Simulation summary

PBEsol on rescaled r²SCAN geometries run on Ni2Si in Pnma, P migration by the interstitial mechanism, at rest P takes a site of Si and pushes that atom out (remark: not checked against measurements; the lowest interstitial has a host atom off its site, which may take a high barrier to reach; in the undisturbed crystal it would dissolve less, bind to vacancies more strongly and perhaps move faster; the small cell strains the saddle, raising its energy; reaching this path from the most stable site may cost more) finished: diffusion barrier along [010] without ZPE correction = 0.90 eV, Em along [010] (incl. r2SCAN ZPE) = 0.88 eV